First-principles data

1. Ba3SrSn2O8 (Cm): DFT (LDA) (remark: doubtful: it includes the strain energy of another functional's geometry) enthalpy of mixing ΔH_mix from the Cmce end members Sr2SnO4 and Ba2SnO4 11.02 meV per atom